Calculated properties

Within HSE06, rhombohedral CdIn₂GeO₆ in R3̄, No. 148 is found to have an electron band mass of 0.22 m_0.